DFT results

r2SCANh run on ilmenite-type VCuO3 in R-3, no. 148, uniaxially strained by +4.5% along [0001] finished: calculated Eg = 1.29 eV
HSE06+D3(BJ) run on rhombohedral TiZr3Se8 in R-3m, no. 166, 1 GPa finished: calculated Eg = 0.49 eV
HSE run on trigonal HgCd2MgTe4 in P3m1, no. 156, P3m1 configuration, 10% heteroatomic pairs finished: calculated Eg = 1.12 eV
DSH run on monoclinic C2H3AgClN in P21/m, no. 11 finished: calculated Eg = 6.39 eV